DFT results

- Sr2PN (space group Cm): DFT (PBEsol) DOS within ~0.4 eV of EF 0.480 states/eV per atom, Hill shear modulus 15.84 GPa, aggregate Young's modulus Y (VRH) 41.24 GPa, frequency of the highest optical mode at Γ in the computed cell 860.6 cm⁻¹, Poisson's ratio (Voigt–Reuss–Hill average) 0.301, longitudinal wave velocity of the polycrystalline aggregate 3.946 km/s